Simulation summary

When trigonal MnSnTeO6 (P321, no. 150) (at 600 K) is calculated with r2SCAN+U, the 50% thermal conductivity accumulation frequency at 100 nm grain size is 67 cm^-1 and the 90% thermal conductivity accumulation frequency at 100 nm grain size is 170 cm^-1.
When orthorhombic CsFe2Se3 (Cmcm, no. 63) (at 300 K) is calculated with r2SCAN+rVV10, the 50% thermal conductivity accumulation frequency at 100 nm grain size is 46 cm^-1 and the 90% thermal conductivity accumulation frequency at 100 nm grain size is 191 cm^-1.
When rhombohedral Sr6CaZr(BO3)6 (R-3, no. 148) (at 300 K) is calculated with r²SCAN, the 50% thermal conductivity accumulation frequency at 100 nm grain size is 51 cm^-1 and the 90% thermal conductivity accumulation frequency at 100 nm grain size is 247 cm^-1.
We ran r2SCAN+U on monoclinic SrLaMnTaO6 (Pc, no. 7) (at 600 K) and found that its 50% thermal conductivity accumulation frequency at 100 nm grain size is 55 cm^-1 and its 90% thermal conductivity accumulation frequency at 100 nm grain size is 222 cm^-1.